Computed values

crystal, symmetry, method, remark, excess of the least direct gap over the band gap by DD-r2SCANH [eV]
delafossite CuScO2, R-3m, DD-r2SCANH with spin-orbit coupling, -, 0.04
tetragonal CaO3Ti perovskite, -, DD-r2SCANH, -, 0.01
barium indium aluminum telluride BaInAlTe4, P4/nbm, DD-r2SCANH with spin-orbit coupling, -, 0.15
magnesium zinc telluride Mg3ZnTe4, Pmm2, DD-r2SCANH with spin-orbit coupling, -, 0.00
cubic O3SnSr, -, DD-r2SCANH with spin-orbit coupling, -, 0.80
ILuO, P4/nmm, DD-r2SCANH with spin-orbit coupling, -, 0.22
Sr2HoNbO6, Fm-3m, DD-r2SCANH, 4f levels left out, 0.00
B2CdO6Ti, R-3, DD-r2SCANH with spin-orbit coupling, -, 0.12
AgCdCuS4Si, I-4, DD-r2SCANH with spin-orbit coupling, -, 0.00
P2SiSr, C2/c, DD-r2SCANH with spin-orbit coupling, -, 0.03
GeO8Zr3, I-42m, DD-r2SCANH with spin-orbit coupling, -, 0.19
LiBiSi2O6, C2/c, DD-r2SCANH with spin-orbit coupling, -, 0.00